LaLu2ScO6 in P3m1 by MACE-MPA-0 (machine-learned potential) -> ΔHf -3.61 eV per atom
Mg5ZnO6 in C2/m, No. 12 by DFT-PBEsol -> cell parameter a 15.50 Å, cell length b 2.987 Å, unit-cell parameter c 5.168 Å, mass per unit volume 4.165 g/cm3, average nearest-neighbor distance ⟨dNN⟩ 2.101 Å, β (conventional cell) 109.5 °